Formula  System  Theory  Remark  Energy of adsorption, negative when adsorption is favorable [eV]
GaMe3 adsorbed on amorphous HfO2 with 6.7 F per nm²  coverage 0.84 per nm², intact  rev-vdW-DF2//r2SCAN+rVV10  not checked against measurements; one small patch, and a learned potential made the glass; the surface is metastable, as it has a lower form  -0.93